(0001)-oriented wurtzite Al₀.₆₇Sc₀.₃₃N between shorted (111)-oriented platinum electrodes, 8 cation planes thick, ordered alloy with zigzag chains of the rarer cation, fcc Pt strained to fit the film, abrupt single-domain model, with 1/3 N removed and 1/3 O added for each outermost cation at its top interface, polarized toward the top interface, at the interface that the polarization points away from by r2SCAN+rVV10 (remark: not checked against measurements) → number of contacts per unit area between film Al and electrode Pt atoms 21.7 per nm², length of the shortest contact between aluminum in the film and platinum in the electrode 3.01 angstrom, average Al–Pt contact length (Al in the film, Pt in the electrode) 3.04 angstrom